Simulation summary

| crystal | space group | system | method | remark | result |
|---|---|---|---|---|---|
| Pca2_1 Hf₀.₅Zr₀.₅O₂ (111) slab in vacuum (10 cation layers) | - | [001] polar axis, Hf and Zr on alternating atomic planes, adsorption of 4 H₂O per face plus transfer of 1 H⁺ from the positive to the negative face in each 45 Å² cell | r2SCAN+rVV10 | not checked against measurements | average bond length in cation layer 7 from the positive polar surface 2.140 Å; average bond length in cation layer 8 from the positive polar surface 2.140 Å; average bond length in cation layer 9 from the positive polar surface 2.139 Å; average bond length in cation layer 10 from the positive polar surface 2.141 Å |
| bilayer of HfSSe (S-Hf-Se from the bottom) in AbC BcA stacking | - | atomic planes listed from the bottom, A/B/C for anions and a/b/c for cations | HSE06 on r2SCAN+rVV10 geometries | not checked against measurements | VBM at Γ relative to the vacuum level above -6.366 eV; share of the VBM partial charge density in layer 1 from the bottom 14 %; share of the VBM partial charge density in layer 2 from the bottom 86 %; M-point conduction-band minimum (CBM) measured from the upper-surface vacuum level -4.980 eV; layer-projected weight of the conduction band minimum (CBM) on layer 1 from the bottom 63 %; layer-projected weight of the conduction band minimum (CBM) on layer 2 from the bottom 37 % |
| Ge(111):H (1 H per top Ge) | - | etch step (*Ge)GeH3 + HCl(g) → *GeH + GeH3Cl(g) (HCl breaking the last Ge-Ge back bond), A_cell = 1.25 nm² | r2SCAN+rVV10 | its k-points omit Γ, so the gap may be too wide | highest occupied orbital energy of the initial slab on the absolute vacuum scale -4.68 eV; slab LUMO energy vs. vacuum before the reaction step -3.19 eV; highest occupied eigenvalue of the reacted slab, referenced to the vacuum level, with no gas-phase products present -4.69 eV |
| Mo Σ7 (321)[1̄11] symmetric tilt GB (bcc) containing In | - | one impurity atom per 0.93 nm² | DFT-r2SCAN | not checked against measurements | surface segregation energy from a substitutional site in bulk Mo, solute at its most stable site on either fracture surface (negative if bound) -2.48 eV |
| MoC | No. 187 | carbon-site rhodium (RhC), Δμ_i ≤ 0 and vacancy E_f ≥ 0 as the only bounds on the rich limits, no limits from other compounds | DFT-r2SCAN | not checked against measurements | solution energy of Rh under Mo-rich conditions, relative to bulk Rh 5.95 eV; solution energy of Rh under C-rich conditions, relative to bulk Rh 6.38 eV |
| α-cristobalite SiO₂(101) surface with 4.9 single silanol groups/nm² | - | reaction O-WF4(OH)* + H2O → O-WF3(OH)2* + HF (co-reactant's ligand exchange; following O-H* + WF6 → O-WF5* + HF and then O-WF5* + H2O → O-WF4(OH)* + HF; the grafted W is bonded to one O of the surface), A_cell = 1.63 nm² | transition-state theory on r2SCAN+rVV10 | this method missed its lab check on barriers | log10 of the reaction rate per free site (s⁻¹) from the gas phase at 1 Torr and 100 °C -4.2; log10 of the reaction rate per free site (s⁻¹) from the gas phase at 1 Torr and 200 °C -3.1; log10 of the reaction rate per free site (s⁻¹) from the gas phase at 1 Torr and 300 °C -2.3; log10 of the reaction rate per free site (s⁻¹) from the gas phase at 1 Torr and 400 °C -1.7; log10 of the first-order rate constant in s⁻¹ for barrier crossing from the adsorbed state at 100 °C -3.6; log10 of the first-order rate constant in s⁻¹ for barrier crossing from the adsorbed state at 200 °C -0.2 |
| elementary step Al(N(CH₃)₂)(CH₃)₂* → Al(CH₃)₂* + N(CH₃)₂* on Al-terminated D0_23 ZrAl₃(110) | - | - | r2SCAN+rVV10//rev-vdW-DF2 | this method puts whole depositions too far uphill | reaction energy relative to isolated adsorbed species, without coadsorbate interactions -0.02 eV |
| Rh in place of one Al atom 5.8 Å below the Al-terminated RuAl(100) surface | - | - | r2SCAN+rVV10 on rescaled rev-vdW-DF2 geometries | the same calculation in rev-vdW-DF2 missed its lab check on pure metals | substitution energy of Rh for Al relative to bulk Rh and bulk Al 2.38 eV |
| amorphous oxide with a metal composition of In:Ga:Zn = 1:4:1 | - | 48 Ga atoms, undefected host, quenched structure no. 7 | LAK on r2SCAN geometries | such values missed their lab check; a learned potential made the glass | mean absolute ⁷¹Ga quadrupolar coupling constant C_Q over all sites 17.4 MHz; ⁷¹Ga QCC C_Q (mean magnitude over the 27 atoms with oxygen coordination number 4) 18.3 MHz; ⁷¹Ga QCC C_Q (mean magnitude over the 18 atoms with oxygen coordination number 5) 16.8 MHz; ⁷¹Ga QCC C_Q (mean magnitude over the 3 atoms with oxygen coordination number 6) 13.2 MHz |
| 4H-polytype SiC(0001) with a full layer of H, one on each top Si atom | - | recoil ejection of C from the surface, kick 25° from the outward normal at a random open azimuth to the C atom with 4 C-Si bonds to the surface, 2.10 Å below the highest atom, 0.98 nm² cell at 0 K, single trajectory after a 19.69 eV recoil | r2SCAN molecular dynamics | - | maximum restoring force F_max on C 5.76 eV/Å; C rise at F_max 1.68 Å; polar emission angle as the C comes clear of the surface 25 degrees; tangential kinetic energy of the carbon atom as it breaks free of the surface 0.11 eV; instantaneous kinetic energy of the substrate atoms as the C breaks clear 3.13 eV; largest displacement of any substrate atom when the carbon atom breaks free of the surface 0.97 Å |
| bare W(110) | - | Al atom (bonded to 3 C, and to 3 W of the surface) of intact adsorbed AlMe3, coverage 0.88 per nm² | RPBE ΔSCF on r2SCAN+rVV10 geometries | not checked against measurements; at best metastable, as a reacted form is lower | core-level Al 2p3/2 binding-energy shift (relative to Al bonded to 3 C in gaseous AlMe3, after adding the adsorbate-free surface's work function) -2.38 eV |
| clean (001) face of HfO₂ in the monoclinic phase | - | F atom (bonded to Mo, and to Hf of the surface; one of 2 alike) of intact adsorbed MoF6, at a coverage of 0.95/nm² | PBEsol ΔSCF on r2SCAN+rVV10 geometries | its lab check passed, but had no case like this; the surface is metastable, as it has a lower form; partly dissociated, with a bond stretched by over 18%; at best metastable, as a reacted form is lower; a bond of the surface opens | binding energy E_b of the fluorine 1s level with respect to the vacuum level of the surface without adsorbates (calibrated to one measured line) 690.90 eV |
| a bilayer of WSiGeN4 (N-Ge-N-W-N-Si-N from the bottom) on WSiGeN4 (N-Si-N-W-N-Ge-N from the bottom) midway between AbBcBbA BcCaCcB and AbBcBbA CaAbAaC stacking | - | sites lettered from the bottom, anions in capitals | DFT (LDA) | not checked against measurements | energy referenced to the AbBcBbA BcCaCcB stacking configuration 11.82 meV per unit cell; perpendicular distance between facing atomic planes of neighbouring layers 2.982 Å |
| amorphous ternary oxide containing indium and gallium in a mole ratio of 3 to 1 | - | In atom (neighbours O at 2.08, 2.14, 2.19, 2.22, 2.22 and 2.23 Å; nearest metal In at 3.15 Å; 2.58 Å from the defect) at interstitial H (charge +1; as a hydroxyl; nearest metals In at 2.6 Å, In at 2.6 Å, In at 2.6 Å, In at 2.8 Å and In at 3.2 Å) | LAK ΔSCF on r2SCAN geometries | not checked against measurements; a learned potential made the glass; includes a lasting rearrangement of the glass; without the cell's charged background, about 0.2 eV higher per unit of positive charge | ΔE_B(In 3d) with respect to the pristine-film In average -0.25 eV |
| amorphous ternary oxide containing indium and zinc in a mole ratio of 5 to 1 | - | O atom (bonded to 4 In; 3.48 Å from the defect) at interstitial H (charge +1; as a hydroxyl; nearest metals In at 2.6 Å, In at 2.7 Å, In at 2.8 Å, In at 2.9 Å and In at 3.0 Å) | HSE06 on r2SCAN geometries | such values missed their lab check; a learned potential made the glass; the sign means little, as η is near 1 | electric quadrupole coupling constant C_Q of the O-17 nucleus -2.15 MHz |
| diffusion of the pair of substitutional Zn and a vacancy on Si sites along the (131) twin boundary in C54 TiSi2 | - | taking a as the shortest and c as the longest cell axis | DFT-r2SCAN | not checked against measurements | diffusion barrier along [101̄] 1.46 eV; migration energy in the plane, orthogonal to [101̄] 1.78 eV; excess migration barrier over bulk for the easiest direction 0.59 eV; migration barrier in the easiest direction minus the bulk's, plus the segregation energy -1.02 eV |
| C₂H₄* dissociation to 2 CH₂* on Rh(100) | - | - | rev-vdW-DF2 | not checked against measurements | reaction energy relative to isolated adsorbed species, without coadsorbate interactions 0.19 eV |
| Lu2Au2In | P4/mbm | - | RPBE | not checked against measurements; the lattice has imaginary phonons at 295 K in one or more functionals | specific Sharvin conductance, (001) plane 0.621 ×10¹⁵ S/m²; specific Sharvin conductance, (100) plane 0.338 ×10¹⁵ S/m²; specific Sharvin conductance, (110) plane 0.323 ×10¹⁵ S/m²; specific Sharvin conductance, (101) plane 0.607 ×10¹⁵ S/m²; specific Sharvin conductance, (111) plane 0.589 ×10¹⁵ S/m²; ⟨G/A⟩ in the ballistic limit, averaged over all plane normals 0.476 ×10¹⁵ S/m² |
| beta-Ga₂O₃ | No. 12 | oxygen-site nitrogen next to the gallium vacancy (NO–VGa), CN(Ga site) = 4 O at 1.84 Å on average, CN(O site) = 3 Ga at 1.87 Å on average, total moment 1 μ_B in the -1 charge state and 0 μ_B in the -2 charge state, using the metastable structure of the -2 charge state | DFT-HSE06 | one charge is never the lowest (negative U); such values missed their lab check | Franck–Condon energy E_FC in final charge state -1, from the ground-state geometry of initial charge state -2 1.75 eV; Huang–Rhys factor in charge state -1, starting from the geometry of charge state -2 62; accepting-mode phonon energy ħΩ for charge state -1, along the -1/-2 configuration coordinate 25 meV; Franck–Condon energy E_FC in final charge state -2, from the ground-state geometry of initial charge state -1 1.59 eV; Huang–Rhys factor in charge state -2, starting from the geometry of charge state -1 48; accepting-mode phonon energy ħΩ for charge state -2, along the -1/-2 configuration coordinate 29 meV |
| alpha-phase Al₂O₃ with a clean exposed (0001) plane | - | ordered monolayer of the carboxylic acid C8H8O2 (R-COOH → RCOO* + H*, R = benzyl, H* on a surface anion) | optB88-vdW on rev-vdW-DF2 geometries | this kind of calculation missed its lab check; at one density or more, includes a rearrangement of the surface | surface coverage that minimizes the energy per molecule (out of 2.56, 3.41 and 5.11) 2.56 molecules/nm² |
| bare In0.5Ga0.5As(110) | - | F atom (bonded to Ga of the surface) of reacted ClF3 (split into Cl (on As and In), F (on Ga), F (on In) and F (on Ga and In)), coverage 0.69 per nm² | HSE06 ΔSCF on r2SCAN+rVV10 geometries | not checked against measurements; the alloy is an ordered stand-in; other products may be lower | F 1s CLS relative to gas-phase ClF₃ (F bonded to Cl, averaged over 3 atoms) -4.79 eV |
| wurtzite GaN with Sr on 4.17% of the cation sites and Ge on 4.17% of the cation sites | - | stress-free, one quasi-random Ga44Sr2Ge2N48 cell | r2SCAN+rVV10 | - | average Bader charge of Ga 1.66 e; average Bader charge of Sr 1.44 e; average Bader charge of Ge 2.06 e; average Bader charge of N -1.67 e |
| amorphous ternary oxide containing indium and gallium in a mole ratio of 1 to 5 | - | O atom (bonded to 3 Ga at 1.81 to 1.98 Å), undefected host, quenched structure no. 7 | LAK on r2SCAN geometries | such values missed their lab check; a learned potential made the glass | electric quadrupole coupling constant C_Q of the O-17 nucleus 5.54 MHz |
| reaction Sc(N(CH3)2)3* → Sc(CH3NCH2)(N(CH3)2)2* + H* on Al/Sc-terminated Al3Sc(111) precovered with 10.3 H per nm² | - | slab cell with a surface area of 2.03 nm² | RPBE//rev-vdW-DF2 | the surface itself rearranges | E_a from the adsorbed reactant 1.30 eV |